Simulation summary

According to r2SCAN+rVV10, the reaction La-O-H* + LaCp3 → La-O-La(C5H5)2* + CpH (next cycle's ligand exchange; following O-H* + LaCp3 → O-La(C5H5)2* + CpH and then O-La(C5H5)2* + H2O → O-La(C5H5)(OH)* + CpH and then O-La(C5H5)(OH)* + H2O → O-La(OH)2* + CpH; the grafted La is bonded to two O and two OH of the surface) on α-cristobalite SiO2(101) surface with 4.9 single silanol groups/nm² (lateral cell size 1.63 nm²) (remark: the reference surface relaxed to a lower form; the starting fragment isn't quite the equation's) has a TS bond length of the new H-C bond of 1.35 Å, a TS bond length of the new La-O bond of 2.51 Å, a TS bond length of the scissile O-H bond of 1.29 Å, a La-C distance at the transition state (a bond that the reaction breaks, shortest of 5) of 2.91 Å, a La-C distance at the transition state (a bond that the reaction breaks, longest of 5) of 3.80 Å and a lower bound on the imaginary frequency of the transition state of 916 1/cm.
According to r2SCAN+rVV10, the reaction O-H* + (O)2InMe* → (O)3In* + CH4 (later ligand exchange; following O-H* + InMe3 → O-InMe2* + CH4 and then O-H* + O-InMe2* → (O)2InMe* + CH4; the grafted In is bonded to three O of the surface) on hydroxylated bixbyite In2O3(111), with 3.4 bridging OH per nm² (1.78 nm² cell) (remark: charge probably enters the slab's conduction band, so it's sensitive to the k-mesh and method; the saddle covers only a later part of the step) has a transition-state interatomic distance of the H–C bond made in the reaction of 1.18 Å, a transition-state interatomic distance of the In–O bond made in the reaction of 1.99 Å, a d(O–H) at the TS (bond cleaved) of 1.40 Å, a d(In–C) at the TS (bond cleaved) of 3.38 Å and a lower bound on the imaginary frequency of the transition state of 419 1/cm.
According to r2SCAN+rVV10, the reaction O-H* + Ti(C5Me5)(OMe)3 → O-Ti(OMe)3* + C5Me5H (first ligand exchange) on hydroxylated anatase TiO2(001), with 4.7 terminal OH per nm² (1.28 nm² cell) has a transition-state interatomic distance of the H–C bond made in the reaction of 1.28 Å, a transition-state interatomic distance of the Ti–O bond made in the reaction of 2.49 Å, a d(O–H) at the TS (bond cleaved) of 1.37 Å, a TS bond length r(Ti–C), shortest of 5 bonds broken in the reaction of 2.47 Å, a length of the longest of 5 scissile Ti–C bonds in the TS geometry of 2.56 Å and a lower bound on the imaginary frequency of the transition state of 540 1/cm.
At the r2SCAN+rVV10 level, the reaction O-H* + O-SnMe3* → (O)2SnMe2* + CH4 (later ligand exchange; following O-H* + SnMe4 → O-SnMe3* + CH4; the grafted Sn is bonded to one O of the surface) on hydroxylated rutile SnO2(110) (4.7 terminal OH nm⁻², 4.7 bridging OH nm⁻²) (lateral cell area of 1.29 nm²) (remark: sensitive to the slab's thickness) shows a transition-state interatomic distance of the H–C bond made in the reaction of 1.46 Å, a transition-state interatomic distance of the Sn–O bond made in the reaction of 2.08 Å, a d(O–H) at the TS (bond cleaved) of 1.17 Å, a d(Sn–C) at the TS (bond cleaved) of 2.47 Å and a lower bound on the imaginary frequency of the transition state of 1231 1/cm.
At the r2SCAN+rVV10 level, the reaction NH3(g) + C2H5* → NH2* + C2H6(g) (exchange with a surface group; the molecule's H atom bonds to the surface group's C atom, and the rest of the molecule stays on the surface) at a surface In atom on otherwise adsorbate-free InN(11-20) surface (with an H-terminated N neighbour, 1.40 nm² supercell) shows a transition-state interatomic distance of the H–C bond made in the reaction of 1.30 Å, a d(N–H) at the TS (bond cleaved) of 1.47 Å, a d(In–C) at the TS (bond cleaved) of 2.42 Å and a lower bound on the imaginary frequency of the transition state of 943 1/cm.